DFT results

Formula	Space group	Case	Method	Result
IrMo4Ti5	P4/mmm	-	WC	electronic density of states near the Fermi level (within about 0.2 eV) 1.236 states/eV per atom
CdMgSSe2Zn	P1	P1 atomic arrangement with 56% mixed pairs	HSE06	calculated bandgap energy 2.5 eV
AlLa3MnS7	P6_3	antiferromagnetic order between adjacent (0001) planes	LDA+U	magnetic moment per atom 0.0 μB/atom
Cd2Ga2Sn3	P-1	P-1 atomic arrangement with 50% mixed pairs	HSE12	calculated bandgap energy 0.0 eV